Simulation summary

## SnNb4Ta2C2P3 (space group No. 187)
r²SCAN results
bulk modulus: 198 GPa

## cubic ZnS (110)/rhombohedral Bi2Te3 (0001) junction
r2SCAN+rVV10 with HSE06 band edges results
valence offset (film less substrate): -1.05 eV
conduction offset (film less substrate): 2.10 eV

## Ir (001) deposited on delafossite-type CuAlO2 (01−12)
r2SCAN+rVV10 with HSE06 band edges results
electron barrier: 2.24 eV

## hexagonal NbN (10-11)/cubic Li2Te (111) stack
r2SCAN+rVV10 results
shortest distance across: 2.01 Å
interface dipole: 1.34 eV

## Ti2AlC/In2AsP (001) metal-semiconductor junction
r2SCAN with HSE06 band edges results
remark: this method failed a lab check: a barrier's change between two contacts on one III–V crystal; this method failed a lab check: a barrier's change between two nitrides or other such compounds on Si or Ge
electron barrier: -0.251 eV
hole barrier: 1.00 eV

## c-BN (110)/hexagonal MgTe (11-20) stack
r2SCAN+rVV10 results
work of separation: 0.397 J/m²
shortest distance across: 2.28 Å
interface dipole: -0.221 eV

## cubic GaSb (100)/orthorhombic P (010) junction
r2SCAN+rVV10 with HSE06 band edges results
valence offset (film less substrate): 0.275 eV
conduction offset (film less substrate): 0.496 eV

## cubic GaAs (110)/cubic PbTe (110) junction
r2SCAN+rVV10 with HSE06 band edges results
valence offset (film less substrate): 0.116 eV
conduction offset (film less substrate): 1.04 eV